compound  symmetry  system  functional  remark  electron affinity [eV]
germanium diiodide  P-3m1, no. 164  2D sheet, 4 layers  rev-vdW-DF2  -  4.00
Sr4O3F2(010) surface  C2/m, no. 12  7.2 Å film  r²SCAN  -  1.12
PbCdBr2I2  C2/m, no. 12  2D sheet, 4 layers  rVV10  -  4.31
Cu2ZrS3(110) surface  C2/m, no. 12  10.9 Å film  mBEEF  -  4.63
Ga2TeS  P6_3mc, no. 186  2D sheet, 2 layers  rVV10  doubtful  4.28
AuInTe2(001) surface  I-42m, no. 121  6.9 Å film  HSE  -  3.85
YBiO3  R-3  (10-11) surface, 9.8 Å film  r²SCAN  -  2.80
SnGe4C(010) surface  Cm, no. 8  7.6 Å film  optB86b-vdW  -  4.42